Calculations on an O atom (bonded to 2 In and 1 Ga at 1.85 to 2.12 Å) in amorphous In-Ga oxide (In:Ga = 2:1) (defect-free, quenched sample 1) with r2SCAN (remark: such values missed their lab check; a learned potential made the glass) yield a nuclear quadrupole coupling constant C_Q of ¹⁷O of 4.99 MHz and a η (EFG) of 0.70.
Calculations on Si in Fd-3m, cubic (relaxed [100] tensile loading at a fixed hydrostatic pressure of 8 GPa, with the pressurized crystal as the stress and strain reference) with PBEsol (remark: not checked against measurements; in r2SCAN an instability sets in before the peak) yield an ideal tensile strength (first maximum of the true stress) of 27.0 GPa and a nominal tensile strain at the stress maximum of 21 %.
Calculations on an O atom (bonded to 1 In and 2 Ga; 2.91 Å from the defect) at interstitial H (charge -1; as a hydroxyl; nearest metals Ga at 2.5 Å, In at 2.6 Å, Ga at 2.6 Å, In at 2.8 Å and Ga at 2.9 Å) in amorphous In-Ga-O with In:Ga = 1:2 with HSE06 on r2SCAN geometries (remark: such values missed their lab check; a learned potential made the glass; metals trap two of the electrons, and in HSE06 such forms are almost never as stable as charge +1; includes a lasting rearrangement of the glass) yield a nuclear quadrupole coupling constant C_Q of ¹⁷O of 4.95 MHz.
With RPBE on rescaled r2SCAN geometries, we obtain for one C atom captured by the Ta monovacancy in TaN (tantalum nitride) in P-6m2, hexagonal (C next to 1 N, host N displaced off the lattice sites, including the vacancy's formation, C taken from CH4 with release of H2, removed Ta referred to the pure element) (remark: not checked against measurements) an energy of solution ΔE_sol (ZPE not included) of 7.28 eV and a zero-point-corrected dissolution energy (zero-point term from r²SCAN) of 6.76 eV.
Calculations on gaseous Pt(CO)2(PH3)⁺ (doublet, cation of: dicarbonyl(phosphine)platinum) with ωB97X-D3(BJ) yield a Hirshfeld charge on Pt of 0.28 e, a Hirshfeld fragment charge of each CO ligand of 0.15 e, a Hirshfeld charge of the phosphine ligand of 0.42 e, a Hirshfeld atomic spin population of platinum of 0.59, a Hirshfeld spin density on each carbonyl ligand of 0.11 and a Hirshfeld spin on the phosphine ligand of 0.18.
With rev-vdW-DF2, we obtain for MoO2I* on C-precovered Mo(110), 8.9 C nm⁻² (simulation cell of 1.12 nm² in the surface plane) (remark: the surface itself rearranges; the layer rearranges into a higher form than its reference, and a lower one may exist; the layer has a lower arrangement that the search missed; may include a further rebuilding of the surface) a net adsorbate charge (Bader partitioning of the electron density) of -1.20 e, a work function change upon adsorption, ΔΦ of -0.04 eV and a maximum harmonic vibrational wavenumber of the adsorbate of 578 1/cm.
Calculations on the reaction [C11H19O2]* + MoCl5 → Cl* + [C11H19O2]MoCl4 at a full inhibitor layer of 2,2,6,6-tetramethyl-3,5-heptanedione (enol) (bound by Hthd + OH* → C11H19O2* + H2O; 1.4 per nm²) on amorphous SiO2 surface bearing 4.1 OH groups per nm² (lateral cell area: 1.45 nm²) with optB88-vdW//r2SCAN+rVV10 (remark: not checked against measurements; from a constrained structure, not a true saddle; one patch of a glass that a learned potential made; the reference layer relaxed to a lower form; the slab has a lower form) yield an apparent activation energy relative to the separated reactants of 3.13 eV and an activation barrier relative to the adsorbed state of 4.00 eV.
Calculations on substitutional Cu on the Mg site in MgAl2O4 spinel in Fd-3m, cubic (Δμ_i = 0 for all elements, relative to the elemental phases) with r2SCAN with HSE06 band edges (remark: not checked against measurements) yield a ΔH_f (E_F = E_VBM + E_g/2) of 5.17 eV and a defect charge state q (E_F at midgap) of 0.00 e.
Calculations on polar orthorhombic (Pca21) Hf0.5Zr0.5O2 with Y on 6.25% of the cation sites, Gd on 6.25% of the cation sites and compensating vacancies on 3.12% of the O sites (stress-free, one quasi-random Hf14Zr14Y2Gd2O62 cell) with r2SCAN (remark: not checked against measurements) yield a B_H of 201 GPa and a shear modulus (Voigt–Reuss–Hill average) of 89 GPa.
Calculations on Cu on C's site in C in Fd-3m (net spin 2 μB at charge -1 and 1 μB at charge -2) with r2SCAN (remark: the carrier changes its orbital on the way; such barriers missed their lab check, and real ones can be far lower) yield an activation barrier for capture of an electron at charge -1, Marcus model of 0.81 eV.
With r2SCAN, we obtain for antipolar orthorhombic (Pbca) HfO2 with Ti on 12.5% of the cation sites (stress-free, one quasi-random Hf28Ti4O64 cell) (remark: not checked against measurements) a smallest pseudocubic lattice constant of 4.968 Å, an intermediate pseudo-cubic cell parameter of 5.034 Å and a longest pseudocubic lattice parameter of 5.197 Å.
With LAK on r2SCAN geometries, we obtain for InGaZnO4:Ce (R3m, 25% substitution on the In site, [Ce] = 3.1×10²¹ cm⁻³) (Ga and Zn on separate crystal planes, periodically arranged neutral dopants, cell fixed to the undoped r2SCAN one, spin-orbit interaction omitted) (remark: the same calculation in HSE06 missed its lab check; dopant states pin the Fermi level, so the carrier count is an estimate) a Burstein–Moss shift ΔE_BM (undoped host, rigid bands, same electron concentration) of 0.654 eV, a rigid-band conductivity effective mass of the pure host at the same free-electron density of 0.340 m0 and an unscreened plasmon energy of the undoped host at matched electron density in the rigid-band approximation (RBA) of 1.22 eV.
Calculations on gaseous SiH2Br2 (name: dibromosilane) with CCSD(T)//ωB97X-D3(BJ) (remark: not checked against measurements) yield an EA_adiab of 0.66 eV and a VDE (anion) of 2.56 eV.
Calculations on a magnesium–oxygen divacancy in rock-salt MgO (charge -1, spin 1/2, about C4v symmetry, nucleus: Mg with 5 O at 2.02 to 2.14 Å, 3.12 Å from the atom with the most spin, mean of 4 alike) with r2SCAN on HSE06 geometries (remark: the isotropic part lacks core polarization) yield an isotropic part of the ²⁵Mg hyperfine tensor of -14.4 MHz and an axial component b of the ²⁵Mg hyperfine tensor (A_∥ = A_iso + 2b) of -1.58 MHz.
With HSE06 on r2SCAN geometries, we obtain for 3C-SiC (F-43m) with P on 1.56% of the Si sites (7.6×10²⁰ cm⁻³) (periodic array of neutral dopants, at the undoped r2SCAN lattice, no spin-orbit coupling) (remark: not checked against measurements) a Fermi level relative to the conduction band minimum in the rigid-band model of the undoped host with the same number of electrons of 0.431 eV and a density of states at the Fermi energy for a rigid-band model of the pristine host with equal electron density of 2.8e+21 per eV per cm³.
Calculations on an O atom (bonded to 1 In and 3 Zn; 3.57 Å from the defect) at interstitial H (charge -1; as a hydroxyl; nearest metals In at 2.5 Å, Zn at 2.7 Å, Zn at 2.7 Å, Zn at 2.7 Å and Zn at 2.7 Å) in In-Ga-Zn oxide (amorphous, 1:1:4 metal atomic ratio) with r2SCAN (remark: such values missed their lab check; a learned potential made the glass; metals trap two of the electrons, and in HSE06 such forms are almost never as stable as charge +1; includes a lasting rearrangement of the glass; the sign means little, as η is near 1) yield a nuclear quadrupole coupling constant C_Q of ¹⁷O of -1.21 MHz and a η (EFG) of 1.
Calculations on substitutional Sb on the Ga site in InGaZnO4 (indium gallium zinc oxide) in P2/m, monoclinic (row-ordered Ga/Zn, charge state +1, S = 1/2, approximate Cs symmetry) with r2SCAN on HSE06 geometries (remark: this charge is never the stable one) yield a sum of Ga atomic spin populations of 0.04 electrons, a sum of In atomic spin populations of 0.02 electrons, a sum of O atomic spin populations of 0.62 electrons, a sum of Sb atomic spin populations of 0.28 electrons and a sum of Zn atomic spin populations of 0.04 electrons.
Calculations on Ge substituting for one Ru atom at a depth of 4.2 Å in Al/Ru-terminated RuAl(110) with rev-vdW-DF2 yield a height of the germanium atom over the uppermost atoms of the pristine surface of -4.10 Å, a Ge off-centering distance of 0.13 Å, a d_min(Ge–Al) of 2.69 Å, a d_min(Ge–Ru) of 2.78 Å, a QTAIM charge of Ge of -0.77 e and a maximum host-atom displacement of 0.21 Å.
With r2SCAN+rVV10//rev-vdW-DF2, we obtain for the bond-breaking step HCOOH* → CHOH* + oxygen adatom on ruthenium (0001) with a preadsorbed CO density of 5.9 nm⁻² (simulation cell of 1.02 nm² in the surface plane) (remark: the same calculation in rev-vdW-DF2 missed its lab check on clean surfaces' barriers; any barrier to entering the layer is left out) an E_TS − E(gas-phase reactant) of -0.22 eV.
Calculations on the aqueous half-reaction [MoOF3(OH)(H2O)]⁻ + H⁺ + e⁻ ⇌ [MoF3(OH)2(H2O)]⁻ with PBE0-D3(BJ)/SMD//B3LYP-D4 with no outer waters (remark: the same calculation in ωB97M-V/SMD missed its lab check; the method's mean absolute error on like measurements is 0.38 V) yield an E⁰ vs. standard hydrogen electrode of -0.44 V.
Calculations on the reaction Ta((CH3)3CN)* → Ta* + (CH3)3CN* on Al-terminated Al3Ta(110) with rev-vdW-DF2 (remark: this method missed its lab check; the saddle has no imaginary mode on a rigid slab; a much lower path may exist; an earlier saddle may be higher) yield an activation barrier relative to the adsorbed reactant of 1.62 eV.
Calculations on the C11b MoSi2(110) / CsCl-type IrAl(110) junction (listed from the bottom up, matched at 8:11 surface cells, strained by up to 2%, each crystal's close-packed rows turned from the last one's by 13°) with PBEsol + spin-orbit coupling + Landauer transport (remark: the same calculation in r2SCAN missed its lab check on sharp joins of pure metals; an idealized interface; sensitive to the cell, as the crystal has few channels) yield a specific resistance (resistance × area) of 21.6 fΩ m², an avg. electron reflectance as seen from the bottom MoSi2 side of 68.6 %, a mean electron reflection probability for incidence from the upper IrAl of 88.5 % and an area-normalised Landauer conductance, G/A of 0.03637 ×10¹⁵ S/m².
With DD-r2SCAN, we obtain for substitutional Y on the Ge site in argutite (GeO2) (lowest-energy configuration for each charge state) (remark: the supercell may bias an open shell's anisotropy; not checked against measurements) a lowest principal elastic dipole moment at charge 0 (positive sign: defect expands the lattice) of 22.8 eV, a P_2 (q = 0), elastic dipole tensor eigenvalue with P_1 ≤ P_2 ≤ P_3 (positive for expansion) of 29.3 eV and a largest eigenvalue of the defect force-dipole tensor at charge 0 (positive when the defect expands the lattice) of 37.9 eV.
With ωB97M-V/C-PCM//B3LYP-D4 with no outer waters and a literature proton hydration energy, we obtain for the loss of H⁺ from the neutral complex [RuF3(H2O)3] to give [RuF3(OH)(H2O)2]⁻ in water (remark: the same calculation in ωB97M-V/SMD missed its lab check) a pKa value at 25 °C of 4.5.